First-principles data

C14H11BrO2S in P21 was studied in r²SCAN, where its bandgap (r2SCAN, SOC not included) equals 2.22 eV.
Within r²SCAN, InF in Aem2 is found to have a bandgap (r2SCAN, SOC not included) of 1.39 eV.
Within r²SCAN, Li$_{7}$P$_{3}$S$_{11}$ in P$\bar{1}$ is found to have a bandgap (r2SCAN, SOC not included) of 2.99 eV.
Within r²SCAN, C$_{10}$H$_{8}$N$_{4}$O$_{2}$ in P$\bar{1}$ is found to have a bandgap (r2SCAN, SOC not included) of 2.15 eV.